{"compound": "CuAl2(SeO3)4", "space_group": "P21/c", "method": "r2SCAN+rVV10 shifted to the HSE06 gap", "photon energy at which the direct absorption coefficient reaches 1 μm⁻¹ [eV]": 4.20, "theoretical absorption onset energy minus bandgap [eV]": 0.18, "photon energy at which the direct absorption coefficient reaches 10 μm⁻¹ [eV]": 5.57, "coefficient of direct absorption for 589 nm light [per μm]": 0.00, "ideal solar conversion efficiency of a 0.5 micron thick PV cell without phonon-assisted absorption [%]": 0.0}
{"compound": "PrMo2SbO9", "space_group": "C2/c", "method": "r2SCAN shifted to the HSE06 gap", "remark": "4f levels left out", "photon energy at which the direct absorption coefficient reaches 1 μm⁻¹ [eV]": 4.39, "theoretical absorption onset energy minus bandgap [eV]": 0.09, "photon energy at which the direct absorption coefficient reaches 10 μm⁻¹ [eV]": 4.63, "coefficient of direct absorption for 589 nm light [per μm]": 0.00, "ideal solar conversion efficiency of a 0.5 micron thick PV cell without phonon-assisted absorption [%]": 0.0}
{"compound": "orthorhombic La2OSeCl2", "space_group": "Pmc2_1, orthorhombic", "method": "r2SCAN shifted to the HSE06 gap", "photon energy at which the direct absorption coefficient reaches 1 μm⁻¹ [eV]": 3.58, "theoretical absorption onset energy minus bandgap [eV]": 0.73, "photon energy at which the direct absorption coefficient reaches 10 μm⁻¹ [eV]": 4.02, "coefficient of direct absorption for 589 nm light [per μm]": 0.00, "ideal solar conversion efficiency of a 0.5 micron thick PV cell without phonon-assisted absorption [%]": 2.5}
{"compound": "monoclinic Na3Pm2BiSe6", "space_group": "C2/m, monoclinic", "method": "r2SCAN+rVV10 shifted to the HSE06 gap", "remark": "4f levels left out", "photon energy at which the direct absorption coefficient reaches 1 μm⁻¹ [eV]": 3.35, "theoretical absorption onset energy minus bandgap [eV]": 0.33, "photon energy at which the direct absorption coefficient reaches 10 μm⁻¹ [eV]": 3.50, "coefficient of direct absorption for 589 nm light [per μm]": 0.00, "ideal solar conversion efficiency of a 0.5 micron thick PV cell without phonon-assisted absorption [%]": 1.8}
{"compound": "NaAgGa2Cl8", "space_group": "P-3", "method": "r2SCAN+rVV10 shifted to the HSE06 gap", "photon energy at which the direct absorption coefficient reaches 1 μm⁻¹ [eV]": 5.13, "theoretical absorption onset energy minus bandgap [eV]": 0.64, "photon energy at which the direct absorption coefficient reaches 10 μm⁻¹ [eV]": 5.65, "coefficient of direct absorption for 589 nm light [per μm]": 0.00, "ideal solar conversion efficiency of a 0.5 micron thick PV cell without phonon-assisted absorption [%]": 0.0}
{"compound": "monoclinic RbOH·3H2O", "space_group": "P2_1/c, monoclinic", "method": "r2SCAN+rVV10 shifted to the HSE06 gap", "photon energy at which the direct absorption coefficient reaches 1 μm⁻¹ [eV]": 6.69, "theoretical absorption onset energy minus bandgap [eV]": 0.27, "photon energy at which the direct absorption coefficient reaches 10 μm⁻¹ [eV]": 7.73, "coefficient of direct absorption for 589 nm light [per μm]": 0.00, "ideal solar conversion efficiency of a 0.5 micron thick PV cell without phonon-assisted absorption [%]": 0.0}
{"compound": "trigonal LiMnFeF6", "space_group": "P321, trigonal", "method": "r2SCAN+U shifted to the HSE06 gap", "photon energy at which the direct absorption coefficient reaches 1 μm⁻¹ [eV]": 3.08, "theoretical absorption onset energy minus bandgap [eV]": 0.08, "photon energy at which the direct absorption coefficient reaches 10 μm⁻¹ [eV]": 3.20, "coefficient of direct absorption for 589 nm light [per μm]": 0.00, "ideal solar conversion efficiency of a 0.5 micron thick PV cell without phonon-assisted absorption [%]": 3.1}
{"compound": "monoclinic Na3Nd2TbS6", "space_group": "C2/m, monoclinic", "method": "r2SCAN shifted to the HSE06 gap", "remark": "4f levels left out", "photon energy at which the direct absorption coefficient reaches 1 μm⁻¹ [eV]": 3.76, "theoretical absorption onset energy minus bandgap [eV]": 0.65, "photon energy at which the direct absorption coefficient reaches 10 μm⁻¹ [eV]": 3.82, "coefficient of direct absorption for 589 nm light [per μm]": 0.00, "ideal solar conversion efficiency of a 0.5 micron thick PV cell without phonon-assisted absorption [%]": 0.4}